DFT results

Q: What does r2SCAN+U+rVV10 give for YCrBr6 in C2?
A: The mean atomic spin moment of chromium including its induced spin density is 3 μ_B.

Q: What does r²SCAN give for Sc2MgFeC in #123?
A: The DOS at the Fermi level is 0.32 per eV per atom.